DFT results

According to transition-state theory on HSE06-D3(BJ)//r2SCAN+rVV10, the reaction O-H* + MoCl5 → O-MoCl4* + HCl at a full inhibitor layer of acetic acid (bound by AcOH + OH* → C2H3O2* + H2O; 3.4 per nm²) on amorphous SiO2 with 4.1×10¹⁴ OH/cm² (surface cell area 1.45 nm², p = 10 Pa) (remark: not checked against measurements; one patch of a glass that a learned potential made; the slab has a lower form; with estimated vibrations) has a log10 of the net rate per site in s⁻¹ at 250 °C, ignoring competing reactions of -14.5, a log10 of the net rate per site in s⁻¹ at 400 °C, ignoring competing reactions of -11.4 and a log10 of the net rate per site in s⁻¹ at 550 °C, ignoring competing reactions of -9.4.
According to transition-state theory on r2SCAN+rVV10, the reaction RuO4 → RuO3* + O* at a full inhibitor layer of HCOOH (bound by HCOOH → CHO2* + ½ H2; 7.6 per nm²), less one molecule per cell, on bare Ru(0001) (1.57 nm² cell, gas at 10 Pa) (remark: not checked against measurements; its electronic state is in doubt; the inhibitors move aside, over an unknown barrier; the product can fall back, so it assumes a further step that takes 1 s; with estimated vibrations) has a log10 of the net rate per site in s⁻¹ at 150 °C, ignoring competing reactions of -3.1, a log10 of the net rate per site in s⁻¹ at 250 °C, ignoring competing reactions of -2.4 and a log10 of the net rate per site in s⁻¹ at 350 °C, ignoring competing reactions of -1.9.